Simulation summary

| Compound | Case | Theory | Remark | Free energy of reaction (each gas at 1 bar, with the by-product removed to the gas, 25 °C) [eV] | Free energy of reaction (each gas at 1 bar, with the by-product removed to the gas, 400 °C) [eV] | Free energy of reaction (each gas at 1 bar, with the by-product removed to the gas, 900 °C) [eV] |
|---|---|---|---|---|---|---|
| a-SiC:H with 42 at.% H (modeled as Si40C44H60) | reaction Si-CH3 + H2S → Si-SH + CH4 of one molecule with one Si-CH3 bond, one reaction site selected for a low transition state, bond length 1.85 Å, 4 C on the attacked Si, 3 H and 1 Si on the leaving C, angles to that bond at C of 105°, 111° and 116° | r2SCAN+rVV10 | this method missed its lab check on reaction energies; the glass is a bond-switching model | -0.62 | -0.56 | -0.48 |